When a C atom (bonded to 3 H and N; one of 2 alike) of intact adsorbed HNMe2 on hydroxylated monoclinic HfO2 (-111) facet with 2.3 terminal OH and 2.3 μ-OH groups per nm² (adsorbed at a surface density of 0.76 × 10¹⁴ per cm²) is calculated with r2SCAN ΔSCF on r2SCAN+rVV10 geometries (remark: its lab check passed, but had no case like this), the binding energy Eb of the carbon 1s level with respect to the vacuum level of the surface without adsorbates (calibrated to one measured line) is 290.61 eV. We ran RPBE//rev-vdW-DF2 on an adlayer of Cp on Si-terminated tetragonal WSi2(112) (1.66 nm² surface supercell) (remark: not checked against measurements) and found that its mean reaction energy per adsorbate for forming the adlayer from CH4(g) and H2(g), at 0.6 nm⁻² is 6.23 eV, its mean reaction energy per adsorbate for forming the adlayer from CH4(g) and H2(g), at 1.2 nm⁻² is 6.28 eV, its mean reaction energy per adsorbate for forming the adlayer from CH4(g) and H2(g), at 1.8 nm⁻² is 6.43 eV, its mean reaction energy per adsorbate for forming the adlayer from CH4(g) and H2(g), at 2.4 nm⁻² is 6.39 eV, its mean reaction energy per adsorbate for forming the adlayer from CH4(g) and H2(g), at 3.0 nm⁻² is 6.49 eV and its mean reaction energy per adsorbate for forming the adlayer from CH4(g) and H2(g), at 3.6 nm⁻² is 6.52 eV. When Ta in Im-3m (relaxed [111] tensile loading at a fixed hydrostatic pressure of 8 GPa, with the pressurized crystal as the stress and strain reference) is calculated with DFT-r2SCAN (remark: past the first instability in r2SCAN), the strain enthalpy at 22.5% tensile strain is 345.2 meV per atom, the strain enthalpy at 25% tensile strain is 413.0 meV per atom, the strain enthalpy at 27.5% tensile strain is 485.1 meV per atom, the strain enthalpy at 30% tensile strain is 560.6 meV per atom, the strain enthalpy at 32.5% tensile strain is 637.9 meV per atom and the strain enthalpy at 35% tensile strain is 716.5 meV per atom. When the gas-phase reaction ScCp2(vinyl) → ScCp2 + vinyl is calculated with ωB97M-V//PBE0-D3(BJ) (remark: not checked against measurements), the BDE_298 is 298.4 kJ mol⁻¹, the reaction Gibbs free energy at 298 K and 1 bar is 243 kJ mol⁻¹, the reaction Gibbs free energy at 500 K and 1 bar is 206 kJ mol⁻¹ and the reaction Gibbs free energy at 700 K and 1 bar is 169 kJ mol⁻¹.